formula & theory & remark & result \\
\hline
non-crystalline SiO$_{2}$-MgO-La$_{2}$O$_{3}$ (27.1 mol% MgO and 4.2 mol% La$_{2}$O$_{3}$, balance SiO$_{2}$) & r2SCAN+rVV10 & a learned potential made the glass & density (d) 2.922 g/cm3; Young's modulus 79.2 GPa; avg. CN of cations 4.44; mean nearest-neighbour bond distance 1.853 Å; formation energy relative to the pure elements -3.05 eV/atom \\
non-crystalline Zr$_{0.9}$Hf$_{0.1}$O$_{2}$ & r2SCAN+rVV10 & a learned potential made the glass & density (d) 5.982 g/cm3; Young's modulus 148 GPa; avg. CN of cations 6.62; mean nearest-neighbour bond distance 2.134 Å; formation energy relative to the pure elements -3.68 eV/atom \\
non-crystalline As$_{0.5}$Se$_{0.5}$ & r2SCAN+rVV10 & a learned potential made the glass & density (d) 4.455 g/cm3; Young's modulus 16.9 GPa; mean coordination number 2.50; mean nearest-neighbour bond distance 2.442 Å; formation energy relative to the pure elements -0.00904 eV/atom \\
non-crystalline SiO$_{2}$-La$_{2}$O$_{3}$-P$_{2}$O$_{5}$ (22.7 mol% La$_{2}$O$_{3}$ and 10.7 mol% P$_{2}$O$_{5}$, balance SiO$_{2}$) & r2SCAN+rVV10 & a learned potential made the glass & density (d) 3.943 g/cm3; Young's modulus 64.4 GPa; avg. CN of cations 5.16; mean nearest-neighbour bond distance 2.058 Å; formation energy relative to the pure elements -3.18 eV/atom \\
non-crystalline HfO$_{2}$-ZrO$_{2}$-Al$_{2}$O$_{3}$ (43.3 mol% ZrO$_{2}$ and 11.1 mol% Al$_{2}$O$_{3}$, balance HfO$_{2}$) & r2SCAN+rVV10 & a learned potential made the glass & density (d) 6.859 g/cm3; Young's modulus 132 GPa; avg. CN of cations 6.11; mean nearest-neighbour bond distance 2.071 Å; formation energy relative to the pure elements -3.59 eV/atom \\
non-crystalline MgO-doped HfO$_{2}$ (13 mol% MgO) & r2SCAN+rVV10 & a learned potential made the glass & density (d) 8.979 g/cm3; Young's modulus 139 GPa; avg. CN of cations 6.21; mean nearest-neighbour bond distance 2.096 Å; formation energy relative to the pure elements -3.65 eV/atom \\
non-crystalline As$_{0.6}$Te$_{0.4}$ & a learned potential & - & mass per unit volume 5.211 g/cm3; atomic number density 32.69 atoms/nm³; mean coordination number 2.695 \\
a-Fe$_{75}$P$_{17}$Hf$_{8}$ & r2SCAN meta-GGA & a learned potential made the glass & density (d) 8.102 g/cm3; mean coordination number 12.3; mean nearest-neighbour bond distance 2.609 Å; formation energy relative to the pure elements -0.163 eV/atom \\
non-crystalline Se$_{77}$In$_{16}$As$_{7}$ & r2SCAN+rVV10 & a learned potential made the glass & density (d) 4.882 g/cm3; Young's modulus 20.9 GPa; mean coordination number 2.80; mean nearest-neighbour bond distance 2.562 Å; formation energy relative to the pure elements -0.185 eV/atom \\
amorphous Sb53Te47 & r2SCAN+rVV10 & a learned potential made the glass & density (d) 5.942 g/cm3; Young's modulus 23.0 GPa; formation energy relative to the pure elements 0.0353 eV/atom \\
amorphous Hf62Mg23Zr15 oxynitride with 31% N & r2SCAN+rVV10 & a learned potential made the glass & density (d) 8.039 g/cm3; Young's modulus 151 GPa; avg. CN of cations 5.74; mean nearest-neighbour bond distance 2.116 Å; formation energy relative to the pure elements -2.91 eV/atom \\
non-crystalline Se$_{76.5}$Te$_{8.5}$Si$_{8}$As$_{7}$ & a learned potential & - & mass per unit volume 4.069 g/cm3; atomic number density 31.12 atoms/nm³; mean coordination number 2.242 \\